Computed values

r2SCAN predicts that Fr2NiH4 (space group No. 139) (at p = 3 GPa) (remark: doubtful) has a harmonic mean of the directional hole effective masses of 6.236 m_0.
r2SCAN gives ScAgCr2O8 (space group No. 119) (at p = 4 GPa) a calculated min. direct gap of 0.531 eV.
SevenNet-0 (machine-learned potential) gives Ti2TaRu (space group No. 40) a B_0 of 185 GPa.
LAK gives Cs2KRbMg2Cd2Sb4 (space group No. 42) (+1.2% strain applied along the [100] axis) a harmonic mean of the directional hole effective masses of 0.412 m_0.
HSE06 predicts that Rb3SbO4 (space group No. 44) (same cell size and shape as Cs3SbO4) has a calculated min. direct gap of 3.892 eV.
PBEsol+DMFT predicts that TiAlO3 (space group No. 62) has a highest long-lived on-site d-electron moment in the paramagnetic (PM) phase of 0.970 μB and a largest equal-time local magnetic moment of any d shell of 1.320 μB.
MACE-MPA-0 (machine-learned potential) gives Ni7Cu2 (space group No. 12) a lowest zone-center optical phonon frequency (negative if imaginary) of 156.2 1/cm.
SG4 gives LiCuBi2O2S2 (space group No. 115) a calculated min. direct gap of 0.809 eV.
SevenNet-0 (machine-learned potential) gives MnNi2 (space group Cm) a V/N of 11.6 Å³ per atom.
r2SCAN predicts that NaCuIn2Se4 (space group No. 39) has a photon energy at which the absorption coefficient reaches 10 μm⁻¹ of 1.758 eV, a spectral reflectance at 589 nm of 29.98 %, a refractive index n (λ = 589 nm) of 2.961, an absorption index k at 589 nm of 1.107, a refractive index n (λ = 193 nm) of 2.027 and an absorption index k at 193 nm of 1.635.
r2SCAN gives VMo8 (space group I4/mmm) (+1.6% biaxial strain in the (001) plane) a density of states within about 0.2 eV of the Fermi energy of 0.528 states/eV per atom, a strain-induced change in total energy of 12.61 meV atom⁻¹ and an average in-plane stress (σ_xx + σ_yy)/2 (tensile > 0) of 8.009 GPa.
HSE06 predicts that Mg3La3Pt2Pd (space group P-62m) (remark: doubtful: it includes the strain energy of another functional's geometry) has a formation energy of -0.93 eV/atom.